| Crystal | Symmetry | Functional | Density [g/cm³] | Energy above competing phases [meV/atom] | Cohesive energy [eV/atom] |
|---|---|---|---|---|---|
| Ge3Si13 | P1 | r2SCAN | 2.94 | 5 | 4.52 |